Computed values

r2SCAN run on Ir2SiSn [Pmmn, orthorhombic] finished: real part of the dielectric function at 633 nm = -1.1, optical dielectric constant (imaginary part, 633 nm) = 16